Computed values

r2SCAN meta-GGA gives AlInS3 (space group R3c, #161) a mean electron effective mass of 0.17 electron masses.
SOGGA gives Al4SeS5 (space group P1) (remark: doubtful) a mean electron effective mass of 0.47 electron masses.
HSE06 hybrid DFT gives AuNa3I2 (space group I4/mmm, #139) a mean electron effective mass of 0.59 electron masses.
DFT-LDA gives Sr4As2HBr (space group R-3m, #166) (remark: doubtful) a mean electron effective mass of 0.68 electron masses.